First-principles data

According to PBE+D4, the (1 1 0) facet of orthorhombic GaB2As3 in Cmc2_1 (16.1 Å thin film) (remark: doubtful: it includes the strain energy of another functional's geometry) has a surface energy per unit area of 1.13 J/m^2.
At the PBE level, Ag4WO4 in I4/mmm shows a theoretical band-gap energy of 0.92 eV.
At the rev-vdW-DF2 level, a 2D sheet of rhombohedral SnBiSbS4 in R3m (1L nanosheet) (remark: doubtful) shows an EA of 5.40 eV.
At the PW91 level, a substitutional I impurity at the Te site (I_Te) in trigonal PdTeSe in P3m1 (16.7% I-doped) shows a D(E) averaged from about 0.4 eV below to about 0.4 eV above E_F of 0.462 states/eV per atom.